[r²SCAN+rVV10] uranium antimonide (USb) [Pm-3m, No. 221]: average volume of uranium atoms by Bader partitioning = 23.6 Å3, average volume of antimony atoms by Bader partitioning = 28.7 Å3
[r²SCAN+rVV10] C11H14ClNO3S [P-1, No. 2]: principal EFG component Vzz at the N site = -8.64 ×10²¹ V/m², ηQ(N) = 0.44, magnitude of the N quadrupole coupling constant = 4.27 MHz, maximum nitrogen nuclear quadrupole resonance (NQR) frequency = 3.68 MHz, principal EFG component Vzz at the S site = 5.45 ×10²¹ V/m², ηQ(S) = 0.14
[DFT-r2SCAN] MnNi3 [P6_3/mmc, No. 194]: reflectance trough wavelength = 440 nm, R at the reflectance dip = 56 %
[r²SCAN+U] K2FeIrO6 [Fm-3m, No. 225]: reflectivity at 450 nm = 29 %, reflectivity at 550 nm = 36 %, reflectivity at 633 nm = 29 %, reflectivity at 650 nm = 31 %
[DFT-r2SCAN] Ti2TaSn [Cmcm]: optical absorption per unit volume of a small spherical particle in water between 400 and 700 nm = 14 μm²/μm³, optical absorption per unit volume of a small spherical particle in water between 700 and 1350 nm = 5.0 μm²/μm³
[DFT-r2SCAN] LaPd2Au3 [P6/mmm, No. 191]: average volume of lanthanum atoms by Bader partitioning = 22.0 Å3, average volume of palladium atoms by Bader partitioning = 17.7 Å3, average volume of gold atoms by Bader partitioning = 20.6 Å3
[DFT-r2SCAN] La4Ir3Ga [Pmm2]: principal EFG component Vzz at the Ga site = 8.47 ×10²¹ V/m², ηQ(Ga) = 0.19, magnitude of the Ga quadrupole coupling constant = 35.0 MHz, maximum gallium nuclear quadrupole resonance (NQR) frequency = 17.6 MHz
[DFT-r2SCAN] CsSnBO3 [P2_13, No. 198]: heat of formation = -2.09 eV atom⁻¹
[r²SCAN with spin–orbit coupling] C32H36N2 [P-1, No. 2]: magnitude of the valence-band spin splitting = 0.00 meV, valence-band spin-splitting coefficient α = 0.00 eV Å, conduction band spin-splitting energy = 0.00 meV, linear spin-splitting coefficient of the conduction band = 0.00 eV Å
[DFT-r2SCAN] Zr6AgSb2 [P-62m, No. 189]: electron occupation of the 4d subshell per zirconium atom = 3.1, band center ε_4d − EF of occupied Zr states = -1.54 eV, electron occupation of the 4d subshell per silver atom = 9.5, band center ε_4d − EF of occupied Ag states = -5.86 eV, electron occupation of the 5s subshell per antimony atom = 1.5, band center ε_5s − EF of occupied Sb states = -10.19 eV
[r²SCAN+U] La4Co3FeO12 [P-1, No. 2]: saturation magnetization = 0.45 T
[r²SCAN+rVV10 shifted to the HSE06 gap] Li4Tb3DyTe8 [R-3m, No. 166]: refractive index for 589 nm light polarised normal to the c axis = 3.28, refractive index nc at 589 nm = 3.01